Relaxed structures from a DFT study of Si substituting for Ni at the coincidence interface of NiAl(110) with N-terminated wurtzite AlN(000-1)

They can include metastable forms and reference structures, such as a clean host or a free molecule. Learned potentials proposed many of the starting structures, and made any amorphous part.

A periodic cell (Al98N44Ni53Si), relaxed in r2SCAN with the first 38 atoms held:
196
Lattice="0 8.0993 0 -11.4542 0 0 0.2327 -0.3445 24.4566" pbc="T T T"
N -10.831 3.317 20.547
N -6.683 7.758 20.545
N -9.78 0.406 20.621
N -1.451 1.138 20.65
N -4.585 1.871 20.622
N -7.696 2.583 20.568
N -2.509 4.079 20.589
N -5.62 4.825 20.615
N -8.712 5.543 20.612
N -0.382 6.274 20.596
N -3.549 7.023 20.559
Al -2.155 5.847 21.09
Al -3.206 0.655 21.216
Al -6.334 1.389 21.159
Al -9.443 2.183 21.192
Al -1.115 2.923 21.241
Al -10.458 5.036 21.162
Al -5.301 6.611 21.161
Al -0.059 -0.08 21.291
Al -4.247 3.633 21.283
Al -7.349 4.309 21.256
Al -8.4 7.311 21.261
Ni -6.362 7.704 23.45
Ni -9.267 3.592 23.529
Ni -3.523 7.71 23.565
Al -10.706 1.596 23.739
Al -7.821 1.606 23.709
Al -4.938 1.633 23.685
Al -2.098 1.623 23.724
Ni -6.432 3.643 23.675
Ni -0.684 3.629 23.657
Ni -3.584 3.658 23.727
Al -7.819 5.661 23.746
Ni -9.199 7.661 23.707
Ni -0.631 7.693 23.741
Al -10.674 5.668 23.791
Al -4.978 5.652 23.759
Al -2.094 5.662 23.805
Al -10.907 3.978 1.227
Al -8.071 3.978 1.229
Al -8.013 8.036 1.221
Al -5.205 8.048 1.183
Al -2.36 8.043 1.234
Ni -9.471 1.933 1.27
Ni -6.613 1.983 1.266
Ni -3.781 1.987 1.298
Ni -0.911 1.954 1.3
Al -5.207 3.993 1.267
Al -2.331 3.993 1.257
Ni -9.454 6.009 1.326
Ni -6.629 5.997 1.332
Ni -3.793 6.021 1.297
Ni -0.887 6.016 1.301
Al -10.904 8.032 1.267
Al -10.927 1.972 3.274
Al -8.044 1.972 3.274
Al -5.182 1.974 3.288
Al -2.341 1.973 3.292
Ni -9.489 3.994 3.272
Ni -6.618 4.001 3.306
Ni -3.756 3.999 3.315
Ni -0.905 3.99 3.283
Al -10.922 6.016 3.309
Al -8.048 6.022 3.328
Al -5.185 6.026 3.322
Al -2.337 6.022 3.303
Ni -9.472 8.046 3.278
Ni -0.917 8.044 3.278
Ni -6.603 8.051 3.256
Ni -3.772 8.051 3.261
Ni -9.506 1.979 5.24
Al -10.932 -0.043 5.282
Al -8.032 -0.049 5.289
Al -5.17 -0.048 5.321
Al -2.347 -0.042 5.323
Ni -6.59 1.987 5.26
Ni -3.74 1.993 5.324
Ni -0.926 1.979 5.289
Al -10.94 4.013 5.323
Al -8.074 4.011 5.307
Al -5.173 4.006 5.335
Ni -9.507 6.04 5.337
Ni -6.598 6.007 5.346
Ni -3.738 6.018 5.343
Ni -0.921 6.051 5.321
Al -2.31 4.01 5.364
Al -8.046 1.996 7.195
Ni -6.594 -0.055 7.331
Ni -9.498 -0.036 7.282
Ni -0.898 -0.012 7.318
Al -10.942 1.975 7.26
Al -5.184 1.99 7.33
Ni -6.635 4.026 7.321
Al -10.937 6.048 7.342
Al -8.062 6.045 7.327
Ni -3.727 -0.024 7.402
Al -2.328 1.99 7.404
Ni -9.533 4.031 7.382
Ni -3.756 4.01 7.399
Al -5.172 6.047 7.382
Al -2.307 6.028 7.406
Ni -0.869 4.002 7.489
Ni -9.455 2.012 9.129
Ni -6.728 2.067 9.21
Al -10.813 -0.077 9.332
Al -8.057 0.076 9.268
Si -10.854 3.93 9.338
Al -2.208 -0.06 9.381
Al -5.24 -0.009 9.384
Ni -0.748 1.911 9.42
Al -8.108 4.01 9.382
Al -2.401 3.956 9.437
Al -5.289 4.066 9.361
Ni -9.474 6.009 9.405
Ni -6.706 6.13 9.398
Ni -3.878 1.984 9.464
Ni -0.776 5.904 9.487
Ni -3.734 6.068 9.48
Ni -3.634 0.003 11.217
Ni -0.764 3.726 11.168
Ni -0.614 -0.085 11.282
Al -5.726 1.948 11.297
Al -10.365 1.975 11.256
Ni -4.007 3.845 11.316
Ni -6.786 4.353 11.286
Al -8.077 6.462 11.305
Al -10.756 5.649 11.362
Al -2.242 5.94 11.408
Al -5.184 6.157 11.36
Al -2.344 1.971 11.49
N -9.551 2.127 12.993
N -8.36 7.237 13.038
N -3.158 0.754 13.126
N -6.263 1.448 13.064
N -1.192 2.888 13.106
N -0.09 -0.06 13.203
N -7.375 4.367 13.184
N -10.514 5.174 13.192
N -5.273 6.57 13.213
N -4.227 3.649 13.276
N -2.167 5.87 13.293
Al -9.78 0.35 13.637
Al -7.743 2.601 13.573
Al -10.875 3.373 13.669
Al -6.64 7.787 13.662
Al -1.404 1.117 13.797
Al -4.549 1.901 13.784
Al -2.511 4.107 13.776
Al -5.631 4.792 13.768
Al -8.736 5.52 13.775
Al -0.439 6.332 13.826
Al -3.534 7.082 13.75
N -7.719 2.581 15.535
N -9.77 0.373 15.561
N -10.83 3.335 15.582
N -8.743 5.538 15.645
N -6.671 7.765 15.579
N -1.447 1.132 15.665
N -4.575 1.857 15.659
N -2.485 4.075 15.677
N -5.624 4.805 15.662
N -0.408 6.285 15.7
N -3.54 7.045 15.656
Al -0.052 -0.051 16.23
Al -6.341 1.417 16.181
Al -9.445 2.132 16.158
Al -1.112 2.893 16.23
Al -4.242 3.627 16.228
Al -7.368 4.33 16.191
Al -10.484 5.085 16.223
Al -2.165 5.84 16.237
Al -5.297 6.574 16.195
Al -8.404 7.304 16.196
Al -3.197 0.689 16.254
N -0.07 -0.024 18.126
N -3.199 0.718 18.141
N -6.332 1.44 18.085
N -9.45 2.161 18.067
N -1.12 2.908 18.117
N -4.252 3.648 18.122
N -7.37 4.369 18.097
N -10.479 5.109 18.117
N -2.162 5.862 18.136
N -5.3 6.596 18.096
N -8.421 7.326 18.093
Al -9.782 0.418 18.714
Al -1.449 1.159 18.738
Al -4.59 1.898 18.708
Al -7.711 2.618 18.671
Al -10.826 3.346 18.669
Al -2.507 4.091 18.695
Al -5.63 4.834 18.701
Al -8.729 5.567 18.7
Al -0.398 6.31 18.69
Al -3.554 7.052 18.67
Al -6.679 7.782 18.659

A periodic cell (Al98N44Ni53Si), relaxed in r2SCAN with the first 38 atoms held:
196
Lattice="0 8.0993 0 -11.4542 0 0 0.2327 -0.3445 24.4566" pbc="T T T"
N -10.831 3.317 20.547
N -6.683 7.758 20.545
N -9.78 0.406 20.621
N -1.451 1.138 20.65
N -4.585 1.871 20.622
N -7.696 2.583 20.568
N -2.509 4.079 20.589
N -5.62 4.825 20.615
N -8.712 5.543 20.612
N -0.382 6.274 20.596
N -3.549 7.023 20.559
Al -2.155 5.847 21.09
Al -3.206 0.655 21.216
Al -6.334 1.389 21.159
Al -9.443 2.183 21.192
Al -1.115 2.923 21.241
Al -10.458 5.036 21.162
Al -5.301 6.611 21.161
Al -0.059 -0.08 21.291
Al -4.247 3.633 21.283
Al -7.349 4.309 21.256
Al -8.4 7.311 21.261
Ni -6.362 7.704 23.45
Ni -9.267 3.592 23.529
Ni -3.523 7.71 23.565
Al -10.706 1.596 23.739
Al -7.821 1.606 23.709
Al -4.938 1.633 23.685
Al -2.098 1.623 23.724
Ni -6.432 3.643 23.675
Ni -0.684 3.629 23.657
Ni -3.584 3.658 23.727
Al -7.819 5.661 23.746
Ni -9.199 7.661 23.707
Ni -0.631 7.693 23.741
Al -10.674 5.668 23.791
Al -4.978 5.652 23.759
Al -2.094 5.662 23.805
Al -10.925 3.972 1.223
Al -8.091 3.973 1.223
Al -8.039 8.032 1.223
Al -5.231 8.044 1.175
Al -2.376 8.041 1.23
Ni -9.49 1.929 1.271
Ni -6.641 1.977 1.274
Ni -3.803 1.98 1.295
Ni -0.928 1.952 1.294
Al -5.232 3.987 1.261
Al -2.353 3.987 1.252
Ni -9.473 6.006 1.318
Ni -6.653 5.994 1.327
Ni -3.813 6.017 1.294
Ni -0.904 6.013 1.294
Al -10.923 8.03 1.27
Ni -3.817 8.041 3.24
Al -10.962 1.96 3.281
Al -8.089 1.959 3.287
Al -5.229 1.962 3.286
Al -2.377 1.961 3.29
Ni -9.518 3.983 3.254
Ni -6.658 3.993 3.314
Ni -3.809 3.982 3.301
Ni -0.944 3.986 3.264
Al -10.96 6.005 3.298
Al -8.086 6.01 3.32
Al -5.223 6.013 3.309
Al -2.379 6.009 3.292
Ni -9.507 8.032 3.289
Ni -6.643 8.038 3.251
Ni -0.958 8.029 3.283
Al -10.988 -0.064 5.275
Al -8.085 -0.066 5.295
Al -5.224 -0.066 5.312
Al -2.422 -0.063 5.295
Ni -9.564 1.949 5.284
Ni -6.643 1.963 5.278
Ni -3.819 1.971 5.311
Ni -0.981 1.953 5.308
Al -10.989 3.984 5.277
Al -8.118 3.985 5.302
Al -5.234 3.983 5.348
Al -2.4 3.987 5.311
Ni -9.561 6.023 5.318
Ni -6.643 5.99 5.32
Ni -3.811 6 5.33
Ni -0.979 6.021 5.325
Ni -0.981 -0.085 7.249
Al -8.102 1.963 7.238
Ni -9.603 -0.054 7.26
Ni -6.635 -0.102 7.304
Ni -9.572 3.976 7.265
Ni -1.027 4.01 7.265
Al -8.132 6.031 7.294
Ni -3.805 -0.031 7.4
Al -11.071 2.01 7.352
Al -5.291 1.97 7.364
Al -2.407 1.96 7.369
Ni -6.708 4.009 7.357
Ni -3.823 3.976 7.422
Al -10.998 5.945 7.368
Al -5.23 6.014 7.376
Al -2.393 6.016 7.391
Al -10.949 -0.128 9.239
Al -8.123 0.025 9.218
Ni -9.546 1.903 9.182
Al -2.264 -0.023 9.347
Ni -11.019 3.904 9.302
Al -8.32 4.095 9.294
Al -5.336 -0.039 9.39
Ni -6.905 2.113 9.407
Al -2.348 3.929 9.375
Al -5.351 4.038 9.395
Ni -9.526 6.126 9.368
Ni -6.767 6.077 9.382
Ni -3.97 1.96 9.451
Ni -3.781 6.018 9.454
Ni -0.874 5.992 9.498
Si 0.014 2.012 10.404
Ni -3.721 -0.088 11.159
Ni -0.691 0.038 11.241
Al -10.739 5.355 11.234
Al -8.704 2.368 11.254
Ni -1.071 3.673 11.325
Ni -3.963 3.848 11.31
Ni -6.962 4.198 11.263
Al -5.239 6.079 11.348
Al -8.117 6.472 11.279
Al -5.674 1.946 11.363
Al -2.305 5.934 11.403
Al -2.534 1.858 11.478
N -9.293 2.158 13.036
N -8.307 7.241 13.016
N -3.117 0.775 13.114
N -6.177 1.449 13.143
N -10.443 5.15 13.112
N -0.034 -0.034 13.155
N -1.106 2.935 13.223
N -7.292 4.377 13.245
N -5.233 6.569 13.196
N -4.169 3.661 13.299
N -2.122 5.902 13.283
Al -9.718 0.381 13.577
Al -10.764 3.35 13.634
Al -3.494 7.102 13.743
Al -6.59 7.781 13.674
Al -1.338 1.145 13.778
Al -4.477 1.92 13.832
Al -7.578 2.629 13.755
Al -2.449 4.131 13.795
Al -5.559 4.81 13.795
Al -8.682 5.525 13.764
Al -0.365 6.345 13.763
N -9.72 0.392 15.53
N -7.639 2.596 15.639
N -10.754 3.334 15.569
N -8.701 5.551 15.638
N -3.499 7.062 15.649
N -6.627 7.772 15.591
N -1.399 1.135 15.655
N -4.517 1.871 15.695
N -2.443 4.096 15.694
N -5.572 4.821 15.685
N -0.352 6.288 15.657
Al -0.002 -0.047 16.203
Al -6.274 1.411 16.225
Al -9.396 2.136 16.173
Al -1.058 2.902 16.204
Al -7.319 4.364 16.224
Al -10.441 5.088 16.211
Al -2.112 5.859 16.223
Al -5.249 6.588 16.208
Al -8.371 7.318 16.188
Al -3.138 0.698 16.262
Al -4.191 3.644 16.25
N -0.041 -0.023 18.111
N -3.166 0.721 18.147
N -6.297 1.44 18.113
N -9.425 2.163 18.077
N -1.09 2.911 18.104
N -4.225 3.656 18.138
N -7.345 4.385 18.118
N -10.456 5.114 18.11
N -2.132 5.873 18.128
N -5.271 6.604 18.105
N -8.398 7.334 18.088
Al -9.762 0.421 18.714
Al -1.418 1.163 18.732
Al -4.558 1.902 18.716
Al -7.686 2.624 18.672
Al -10.804 3.351 18.667
Al -2.476 4.098 18.689
Al -5.603 4.842 18.709
Al -8.712 5.576 18.703
Al -0.374 6.316 18.687
Al -3.526 7.057 18.672
Al -6.657 7.782 18.665

A periodic cell (Al98N44Ni53Si), relaxed in r2SCAN with the first 38 atoms held:
196
Lattice="0 8.0993 0 -11.4542 0 0 0.2327 -0.3445 24.4566" pbc="T T T"
N -10.831 3.317 20.547
N -6.683 7.758 20.545
N -9.78 0.406 20.621
N -1.451 1.138 20.65
N -4.585 1.871 20.622
N -7.696 2.583 20.568
N -2.509 4.079 20.589
N -5.62 4.825 20.615
N -8.712 5.543 20.612
N -0.382 6.274 20.596
N -3.549 7.023 20.559
Al -2.155 5.847 21.09
Al -3.206 0.655 21.216
Al -6.334 1.389 21.159
Al -9.443 2.183 21.192
Al -1.115 2.923 21.241
Al -10.458 5.036 21.162
Al -5.301 6.611 21.161
Al -0.059 -0.08 21.291
Al -4.247 3.633 21.283
Al -7.349 4.309 21.256
Al -8.4 7.311 21.261
Ni -6.362 7.704 23.45
Ni -9.267 3.592 23.529
Ni -3.523 7.71 23.565
Al -10.706 1.596 23.739
Al -7.821 1.606 23.709
Al -4.938 1.633 23.685
Al -2.098 1.623 23.724
Ni -6.432 3.643 23.675
Ni -0.684 3.629 23.657
Ni -3.584 3.658 23.727
Al -7.819 5.661 23.746
Ni -9.199 7.661 23.707
Ni -0.631 7.693 23.741
Al -10.674 5.668 23.791
Al -4.978 5.652 23.759
Al -2.094 5.662 23.805
Al -10.903 3.974 1.218
Al -8.069 3.975 1.224
Al -8.021 8.032 1.223
Al -5.201 8.045 1.177
Al -2.346 8.039 1.238
Ni -9.474 1.93 1.264
Ni -6.618 1.978 1.267
Ni -3.769 1.98 1.295
Ni -0.905 1.954 1.292
Al -5.207 3.988 1.264
Al -2.329 3.989 1.252
Ni -9.456 6.006 1.322
Ni -6.631 5.995 1.332
Ni -3.787 6.017 1.297
Ni -0.883 6.011 1.295
Al -10.904 8.029 1.275
Ni -9.489 3.982 3.249
Ni -0.893 3.982 3.25
Ni -6.605 8.04 3.239
Ni -3.76 8.037 3.245
Al -10.926 1.958 3.284
Al -8.056 1.959 3.278
Al -5.173 1.963 3.271
Al -2.323 1.959 3.297
Ni -6.619 3.99 3.307
Ni -3.752 3.987 3.31
Al -10.92 6.008 3.315
Al -8.056 6.01 3.329
Al -5.182 6.012 3.312
Al -2.319 6.012 3.307
Ni -9.478 8.032 3.299
Ni -0.905 8.032 3.314
Ni -6.573 1.97 5.23
Al -10.931 -0.06 5.318
Al -8.023 -0.072 5.28
Al -5.179 -0.068 5.278
Al -2.324 -0.063 5.332
Ni -9.521 1.951 5.275
Ni -3.739 1.968 5.306
Ni -0.911 1.955 5.34
Al -10.921 3.989 5.285
Al -8.068 3.991 5.289
Al -5.162 3.989 5.339
Al -2.329 3.992 5.311
Ni -6.594 5.98 5.332
Ni -3.737 6.008 5.327
Ni -9.519 6.025 5.365
Ni -0.894 6.028 5.371
Al -8.005 1.966 7.16
Ni -0.928 3.994 7.232
Ni -9.478 -0.059 7.261
Ni -6.568 -0.085 7.304
Ni -3.788 -0.033 7.289
Al -5.177 1.988 7.315
Ni -9.474 3.98 7.285
Ni -6.635 4.013 7.323
Al -8.05 6.021 7.323
Ni -0.846 -0.057 7.391
Al -10.986 2.028 7.397
Al -2.317 1.97 7.406
Ni -3.719 3.999 7.433
Al -5.161 6.018 7.368
Al -2.297 6.011 7.409
Al -10.934 5.937 7.481
Ni -9.353 1.956 9.071
Al -2.372 -0.065 9.207
Al -7.991 0.062 9.25
Ni -6.712 2.079 9.2
Al -10.684 -0.032 9.329
Ni -10.933 3.906 9.334
Al -5.206 -0.017 9.382
Al -2.191 3.941 9.38
Al -8.22 4.009 9.395
Al -5.295 4.055 9.355
Ni -9.394 6.097 9.411
Ni -6.675 6.117 9.389
Ni -3.885 1.996 9.456
Ni -3.733 5.986 9.468
Ni -0.771 1.672 9.783
Ni -0.699 6.172 9.753
Ni -3.468 -0.112 11.204
Al -10.175 2.364 11.154
Si -0.779 -0.124 11.294
Al -5.747 1.987 11.288
Ni -0.916 3.611 11.334
Ni -4.001 3.891 11.31
Ni -6.806 4.368 11.272
Al -10.6 5.228 11.282
Al -8.057 6.492 11.302
Al -2.325 5.764 11.445
Al -5.183 6.18 11.361
Al -2.587 2.003 11.537
N -0.167 -0.065 13.039
N -9.542 2.156 12.971
N -8.367 7.257 13.03
N -3.185 0.777 13.144
N -6.266 1.458 13.057
N -1.195 2.897 13.221
N -7.37 4.376 13.188
N -10.491 5.168 13.187
N -5.284 6.58 13.222
N -4.23 3.655 13.297
N -2.171 5.87 13.326
Al -9.79 0.374 13.556
Al -7.737 2.614 13.582
Al -10.877 3.372 13.695
Al -6.645 7.801 13.662
Al -1.445 1.148 13.824
Al -4.579 1.915 13.807
Al -2.521 4.109 13.823
Al -5.634 4.804 13.77
Al -8.725 5.533 13.772
Al -0.429 6.3 13.793
Al -3.547 7.089 13.755
N -9.802 0.38 15.497
N -7.723 2.583 15.538
N -10.826 3.341 15.601
N -8.743 5.547 15.641
N -6.68 7.776 15.577
N -1.445 1.122 15.674
N -4.583 1.865 15.675
N -2.493 4.081 15.712
N -5.629 4.811 15.666
N -0.401 6.297 15.668
N -3.547 7.053 15.659
Al -0.053 -0.053 16.238
Al -6.347 1.422 16.193
Al -9.451 2.131 16.152
Al -1.112 2.896 16.236
Al -4.252 3.636 16.245
Al -7.373 4.337 16.194
Al -10.48 5.092 16.223
Al -2.165 5.852 16.234
Al -5.305 6.58 16.197
Al -8.418 7.316 16.176
Al -3.206 0.691 16.263
N -0.068 -0.025 18.125
N -3.2 0.721 18.145
N -6.335 1.444 18.09
N -9.452 2.156 18.06
N -1.121 2.906 18.119
N -4.258 3.653 18.133
N -7.376 4.373 18.098
N -10.483 5.113 18.114
N -2.159 5.87 18.132
N -5.305 6.6 18.097
N -8.429 7.334 18.078
Al -9.784 0.42 18.72
Al -1.45 1.16 18.743
Al -4.593 1.902 18.714
Al -7.715 2.62 18.673
Al -10.827 3.347 18.668
Al -2.508 4.095 18.695
Al -5.635 4.838 18.706
Al -8.733 5.573 18.699
Al -0.399 6.311 18.697
Al -3.557 7.054 18.673
Al -6.685 7.785 18.659

A periodic cell (Al98N44Ni53Si), relaxed in r2SCAN with the first 38 atoms held:
196
Lattice="0 8.0993 0 -11.4542 0 0 0.2327 -0.3445 24.4566" pbc="T T T"
N -10.831 3.317 20.547
N -6.683 7.758 20.545
N -9.78 0.406 20.621
N -1.451 1.138 20.65
N -4.585 1.871 20.622
N -7.696 2.583 20.568
N -2.509 4.079 20.589
N -5.62 4.825 20.615
N -8.712 5.543 20.612
N -0.382 6.274 20.596
N -3.549 7.023 20.559
Al -2.155 5.847 21.09
Al -3.206 0.655 21.216
Al -6.334 1.389 21.159
Al -9.443 2.183 21.192
Al -1.115 2.923 21.241
Al -10.458 5.036 21.162
Al -5.301 6.611 21.161
Al -0.059 -0.08 21.291
Al -4.247 3.633 21.283
Al -7.349 4.309 21.256
Al -8.4 7.311 21.261
Ni -6.362 7.704 23.45
Ni -9.267 3.592 23.529
Ni -3.523 7.71 23.565
Al -10.706 1.596 23.739
Al -7.821 1.606 23.709
Al -4.938 1.633 23.685
Al -2.098 1.623 23.724
Ni -6.432 3.643 23.675
Ni -0.684 3.629 23.657
Ni -3.584 3.658 23.727
Al -7.819 5.661 23.746
Ni -9.199 7.661 23.707
Ni -0.631 7.693 23.741
Al -10.674 5.668 23.791
Al -4.978 5.652 23.759
Al -2.094 5.662 23.805
Al -10.936 3.969 1.23
Al -8.1 3.969 1.231
Al -8.047 8.03 1.229
Al -5.237 8.041 1.182
Al -2.384 8.037 1.231
Ni -9.5 1.928 1.274
Ni -0.938 1.948 1.301
Ni -6.645 1.976 1.276
Ni -3.808 1.976 1.304
Al -5.234 3.983 1.272
Al -2.36 3.983 1.259
Ni -9.483 6.003 1.319
Ni -6.658 5.989 1.331
Ni -3.817 6.012 1.295
Ni -0.913 6.011 1.294
Al -10.93 8.028 1.271
Al -10.983 1.952 3.293
Al -8.107 1.951 3.289
Al -5.234 1.953 3.295
Al -2.389 1.951 3.306
Ni -9.548 3.974 3.268
Ni -6.674 3.983 3.322
Ni -3.802 3.973 3.329
Ni -0.961 3.969 3.28
Al -10.98 5.994 3.305
Al -8.107 6 3.32
Al -5.233 6 3.314
Al -2.383 5.997 3.305
Ni -9.536 8.027 3.296
Ni -6.656 8.029 3.255
Ni -3.818 8.025 3.25
Ni -0.971 8.021 3.276
Ni -9.595 1.933 5.292
Ni -1.013 1.936 5.334
Ni -6.664 1.951 5.276
Ni -3.82 1.966 5.342
Al -11.03 3.97 5.314
Al -8.155 3.97 5.304
Al -5.255 3.969 5.343
Ni -9.598 6.001 5.327
Ni -6.674 5.968 5.319
Ni -3.814 5.98 5.336
Ni -0.99 6.006 5.336
Al -11.023 8.022 5.292
Al -8.114 8.016 5.286
Al -5.242 8.018 5.305
Al -2.428 8.021 5.323
Al -2.383 3.972 5.385
Al -8.123 1.943 7.227
Ni -9.615 -0.074 7.269
Ni -1.007 -0.07 7.328
Al -11.092 1.974 7.329
Ni -9.624 3.945 7.297
Ni -6.758 3.994 7.345
Al -8.168 6.018 7.296
Ni -6.678 7.966 7.278
Ni -3.857 -0.051 7.385
Al -5.341 1.948 7.36
Al -2.437 1.948 7.429
Ni -3.882 3.96 7.407
Al -10.998 5.965 7.371
Al -5.263 5.994 7.368
Al -2.419 5.988 7.39
Ni -0.971 3.985 7.503
Ni -9.579 1.926 9.095
Al -8.158 0.048 9.22
Al -10.954 -0.033 9.338
Al -8.336 4.128 9.297
Al -5.391 -0.068 9.368
Al -2.357 -0.129 9.379
Ni -4.068 1.921 9.424
Ni -6.998 2.129 9.421
Al -2.478 3.911 9.42
Al -5.409 3.997 9.388
Ni -0.901 5.984 9.37
Ni -6.799 6.07 9.369
Ni -9.55 6.17 9.385
Ni -0.947 1.883 9.528
Ni -3.836 5.955 9.464
Ni -10.864 3.891 9.623
Al -8.94 2.491 11.213
Ni -3.86 7.897 11.193
Al -2.712 1.729 11.338
Al -5.741 1.933 11.338
Si -0.782 3.301 11.286
Ni -4.019 3.795 11.325
Ni -6.998 4.201 11.274
Al -10.793 5.576 11.287
Al -5.309 5.996 11.328
Al -8.121 6.5 11.275
Ni -0.692 7.757 11.286
Al -2.304 5.886 11.359
N -9.304 2.181 13.038
N -8.288 7.261 13.019
N -0.01 -0.027 13.138
N -3.088 0.781 13.082
N -6.167 1.452 13.136
N -0.969 2.961 13.084
N -10.427 5.182 13.146
N -2.098 5.874 13.25
N -5.209 6.578 13.163
N -4.133 3.662 13.302
N -7.279 4.389 13.257
Al -9.701 0.394 13.571
Al -1.309 1.153 13.709
Al -7.569 2.631 13.72
Al -10.668 3.393 13.697
Al -3.463 7.088 13.72
Al -6.571 7.788 13.665
Al -4.464 1.919 13.804
Al -2.416 4.126 13.77
Al -5.536 4.812 13.786
Al -8.66 5.552 13.768
Al -0.352 6.359 13.769
N -9.706 0.4 15.525
N -1.381 1.16 15.601
N -7.626 2.598 15.621
N -10.738 3.346 15.59
N -8.685 5.559 15.642
N -3.474 7.06 15.625
N -6.607 7.772 15.582
N -4.5 1.868 15.673
N -2.403 4.083 15.66
N -5.547 4.825 15.675
N -0.345 6.301 15.658
Al 0.007 -0.032 16.19
Al -3.118 0.702 16.238
Al -6.258 1.415 16.212
Al -9.372 2.137 16.18
Al -1.036 2.9 16.22
Al -4.169 3.639 16.23
Al -7.301 4.365 16.213
Al -10.425 5.108 16.219
Al -2.096 5.855 16.217
Al -5.23 6.592 16.201
Al -8.354 7.326 16.187
N -0.037 -0.015 18.1
N -3.152 0.721 18.128
N -6.286 1.443 18.103
N -9.414 2.167 18.078
N -1.082 2.911 18.105
N -4.211 3.655 18.121
N -7.333 4.387 18.11
N -10.448 5.12 18.112
N -2.126 5.868 18.119
N -5.259 6.606 18.097
N -8.389 7.339 18.086
Al -9.756 0.424 18.715
Al -1.412 1.164 18.737
Al -4.548 1.902 18.711
Al -7.675 2.626 18.673
Al -10.793 3.355 18.67
Al -2.47 4.098 18.694
Al -5.592 4.843 18.705
Al -8.701 5.579 18.703
Al -0.369 6.321 18.687
Al -3.517 7.059 18.67
Al -6.648 7.786 18.664
